Calculated properties

[DFT (r2SCAN)] Ge3SeTe2 in P3m1, No. 156, (11-20) surface, film thickness 10.2 Å: calculated band gap = 0.84 eV
[LAK] SnBaF6 in Fm-3m, No. 225: calculated band gap = 6.72 eV
[vdW-DF-cx] Co2NiCu2 in I4mm: calculated band gap = 0.00 eV
[hybrid DFT (HSE06)] AgYCaS3 in P21/m, No. 11, (010) surface, film thickness 7.8 Å: calculated band gap = 2.77 eV
[DFT (PBEsol)] PdCaGe in P21/c, No. 14, (010) surface, film thickness 8.6 Å: calculated band gap = 0.00 eV
[HSE12+SOC] L12 Rh3Nb, (111) surface, film thickness 6.7 Å: calculated band gap = 0.00 eV
[hybrid DFT (HSE06)] Sn3Mg6Ba2 in P-62m, No. 189, (10-10) surface, film thickness 15.1 Å: calculated band gap = 0.00 eV
[MS-PBEl] Al2Cu2Ca in P4/nmm, No. 129, (100) surface, film thickness 6.2 Å: calculated band gap = 0.00 eV
[HISS] ordered Cd0.5Zn0.5S, thin film exposing the (110) face, thickness ≈ 10 Å, indexed as {21-30} in the underlying hexagonal cell: calculated band gap = 3.23 eV
[hybrid DFT (HSE06)] AlCuAg2Sc4 in R-3m, No. 166, (11-20) surface, film thickness 7.1 Å: calculated band gap = 0.00 eV
[DFT (PBEsol)] InGaO2 in R-3m, (11-20) surface, 6.0 Å film (remark: doubtful: the gap is so narrow that the bands may be crossed or inverted): calculated band gap = 0.02 eV
[hybrid DFT (HSE06)] Sn2Ir2Mg, thin film exposing the (10-10) face, thickness t ≈ 12 Å (ordered-cell indices), Co substitution at the outermost Ir sites: calculated band gap = 0.00 eV
[MS-B86bl] Cd3Pb4TeS2Se4 in Cm, No. 8 (remark: doubtful: the cells may differ in a second way, such as a distortion that only some of them made, so their differences needn't come from the stated change): calculated band gap = 0.58 eV
[hybrid DFT (HSE06)] Nb3W4Mo4 in C2/m, (100) surface, 14.3 Å film: calculated band gap = 0.00 eV
[PBEsol+SOC] La2MgP2, thin film exposing the (100) face, thickness t ≈ 12 Å (ordered-cell indices), Y substitution at the outermost La sites: calculated band gap = 0.00 eV
[hybrid DFT (HSE06)] RhZnLaGe2 in I-4m2, No. 119, (100) surface, film thickness 8.3 Å: calculated band gap = 0.00 eV